First-principles data

* La2Ni4PdSi3 [No. 115]: SevenNet-l3i5 (machine-learned potential) (remark: without LO-TO splitting) ω_max(Γ) 332 1/cm
* Sc4SiSe3 [No. 65]: PET-OMat-S (machine-learned potential) (remark: without LO-TO splitting) ω_max(Γ) 352 1/cm
* Ir2Co8NiRh [No. 5]: PET-OMat-S (machine-learned potential) (remark: without LO-TO splitting) ω_max(Γ) 255 1/cm
* TaNb3As2Bi2 [No. 8]: PET-MAD-S 1.6 (machine-learned potential) (remark: without LO-TO splitting) ω_max(Γ) 266 1/cm